Computed values

Compound	Space group	Case	Method	Computed bandgap energy [eV]
SrCaTi2O6	P4/mmm	at p = 5 GPa	PBE	1.91